DFT results

| compound | space group | case | method | remark | result | experiment |
|---|---|---|---|---|---|---|
| K3WO5 | R-3m, No. 166 | - | DFT-r2SCAN | - | net spin moment 0.00 μB/atom | - |
| CuHf3V8O24 | P-1, No. 2 | - | PBE0 | - | ΔHf -2.71 eV per atom | - |
| Ga2C4H12Te2IBr | P1, No. 1 | - | DFT-r2SCAN | - | ΔHf -0.32 eV per atom | - |
| MgIr3B4 | Cmcm | (130) surface | BEEF-vdW, on RPBE's structures | - | ΔE_ads of H* (DFT, BEEF-vdW) -0.57 eV | - |
| (11-20)-oriented Ta(SeO3)F3 surface | P3, No. 143 | - | r²SCAN+rVV10 | - | surface energy per unit area 0.64 J/m^2 | - |
| NbCl4 | C2/m, No. 12 | - | G₀W₀@r²SCAN (with r²SCAN's spin-orbit coupling added) | - | computed lowest direct energy gap at the G0W0 level including spin–orbit interaction 2.58 eV; computed difference between the direct and fundamental band gaps (G0W0+SOC) 0.03 eV | - |
| AcSiSe3 | P21/c, No. 14 | - | G₀W₀@r²SCAN | - | computed G₀W₀ quasiparticle band gap 3.72 eV | - |
| (1 1 0)-oriented Be8Ge8P15N surface | P1, No. 1 | - | DFT-r2SCAN | may be polar | surface energy per unit area 1.16 J/m^2 | - |
| Sn4V16O47Se | P1, No. 1 | - | DFT-r2SCAN | - | ΔHf -2.30 eV per atom | - |
| (10-11)-oriented ScCuGe surface | P-62m, No. 189 | - | DFT-r2SCAN | - | surface energy per unit area 1.66 J/m^2 | - |
| CdHSF | Pmn21, No. 31 | - | evGW0 from r²SCAN | - | minimum direct band gap (evGW0) 3.50 eV | - |
| NaGdPd14S16 | C2 | (121) surface | DFT-r2SCAN | perhaps lowered by a distortion | surface energy per unit area 0.87 J/m^2 | - |
| BeGa2O4 | Pnma, No. 62 | - | DFT-HSE06 | - | computed band gap Eg 5.40 eV | - |
| Ba32Y15AgO46(O2)F16 | Cm | - | DFT-HSE06 | - | computed band gap including spin-orbit coupling 3.63 eV | - |
| α-Cs2MoO4 | Pnma | interstitial H | r²SCAN, against HSE06's band edges | - | defect donor level below the conduction band edge 1.64 eV; acceptor energy level EA measured from the top of the valence band 4.54 eV; depth ΔE of the deepest defect level from the closer of Ec and Ev 1.64 eV; formation energy of interstitial H⁺ with the Fermi level at the valence band maximum (H2 gas reference) -2.47 eV | - |
| (01-18)-oriented Ti3TaC4 surface | R-3m, No. 166 | slab: large | the study of adsorption in BEEF-vdW (on RPBE's structures) | - | Bayesian error estimate σ for the adsorption energy of hydrogen (BEEF-vdW) 0.11 eV | - |
| Pr12N7F2 | C2/m | (001) surface | BEEF-vdW, on RPBE's structures | - | ΔE_ads of N* (DFT, BEEF-vdW) -1.39 eV | - |
| bromellite (BeO) | - | (10-10) surface | r²SCAN+U | - | surface energy per unit area 1.57 J/m^2 | - |
| RaGa4O7 | P63/m, No. 176 | - | DFT-r2SCAN | - | crystallographic density Dx 6.57 g/cc; energy relative to competing phases -3 meV atom⁻¹; cohesion energy 5.01 eV per atom | - |
| TlTc2O8 | P-1 | - | r²SCAN+rVV10 | - | crystallographic density Dx 4.89 g/cc; energy relative to competing phases 20 meV atom⁻¹; cohesion energy 4.85 eV per atom | - |
| (1 1 0)-oriented Li6MgO4 surface | Fd-3m, No. 227 | another cut | DFT-r2SCAN | - | surface energy per unit area 0.94 J/m^2 | - |
| LiGaSiTeS3 | P1, No. 1 | - | DFT-r2SCAN | - | atomic volume 23.6 Å³ per atom | - |
| L12 ZrPt3 | - | - | DFT-r2SCAN | - | ΔHf -1.10 eV per atom | ZrPt3 (P63/mmc): formation enthalpy -1.43 eV/atom (298 K) |
| (01-12)-oriented alpha-Hg surface | - | - | r²SCAN+rVV10 | - | surface energy per unit area 0.50 J/m^2 | - |